Simulation summary

[HSE06] BBa2Pt6Sb (space group R-3m): density of states within about 0.4 eV of the Fermi energy = 0.367 states/eV per atom
[HISS] SnPtSe4 (space group P-3m1), I substituting for Se (site 4 of 4), 1 in 24: density of states within about 0.4 eV of the Fermi energy = 0.164 states/eV per atom
[EV93] NbIr3 (space group Pm-3m), Zn substituting for Ir, 1 in 24: density of states within about 0.4 eV of the Fermi energy = 0.432 states/eV per atom
[HSE06] Al6CrTi (space group P4/mmm), neutral Al-on-Ti antisite (Al_Ti), 32-atom cell: density of states within about 0.4 eV of the Fermi energy = 0.288 states/eV per atom, spin polarization ratio near the Fermi energy = -14.16 %, net μ_spin per cell = 9.563 Bohr magnetons, maximum atom-resolved spin moment = 3.157 Bohr magnetons